1. trigonal InAlPSb (space group P3m1), +2.25% equibiaxial strain in (11-20), other strain components zero: PET-OMAD-S (machine-learned potential) lowest optical phonon at the zone centre (negative if imaginary) 50.32 cm⁻¹
2. cubic perovskite CaTiO3, at 8 gigapascals: r2SCAN lowest optical phonon at the zone centre (negative if imaginary) -69.49 cm⁻¹
3. SnSe2 (space group P-3m1), on the lattice of PtSe2: LDA lowest optical phonon at the zone centre (negative if imaginary) 192.3 cm⁻¹
4. ScTiIr6B (space group F-43m): MACE-MPA-0 (machine-learned potential) lowest optical phonon at the zone centre (negative if imaginary) 90.63 cm⁻¹
5. rhombohedral SnPbSe2 (space group R-3m), -3.6% equibiaxial strain in (10-10), other strain components zero: PBEsol lowest optical phonon at the zone centre (negative if imaginary) 64.44 cm⁻¹
6. rock-salt RbBr (space group Fm-3m), biaxial ε∥ = +1.5%, (110) plane: PBEsol lowest optical phonon at the zone centre (negative if imaginary) 77.38 cm⁻¹, mean electronic relative permittivity 2.583, long-wavelength refractive index (mean over directions) 1.607 [observed: unstrained RbBr (Fm-3m): refractive index 1.523 (long-wavelength limit, n infinity); unstrained RbBr (NaCl structure, Fm-3m): electronic permittivity 2.33 (square of refractive index)]
7. IrCuAl (space group P3m1): MACE-MPA-0 (machine-learned potential) lowest optical phonon at the zone centre (negative if imaginary) 86.83 cm⁻¹
8. tetragonal ScSiGeNbO8 (space group I-4m2): LDA lowest optical phonon at the zone centre (negative if imaginary) 104.2 cm⁻¹
9. cubic PtNiSi (space group F-43m), at 2.5 gigapascals: PBEsol lowest optical phonon at the zone centre (negative if imaginary) 197.6 cm⁻¹
10. tetragonal ordered Si0.5Ge0.25Sn0.25 (space group P-4m2), biaxial ε∥ = -2.4%, (001) plane: PET-OMat-S (machine-learned potential) lowest optical phonon at the zone centre (negative if imaginary) 74.01 cm⁻¹
11. monoclinic Y2ScInN4 (space group P2/m), -1.5% equibiaxial strain in (010), other strain components zero: MACE-MPA-0+D3(BJ) (machine-learned potential) lowest optical phonon at the zone centre (negative if imaginary) 120.3 cm⁻¹
12. hexagonal MoW6Co (space group P-6m2): MACE-MPA-0 (machine-learned potential) lowest optical phonon at the zone centre (negative if imaginary) -51.53 cm⁻¹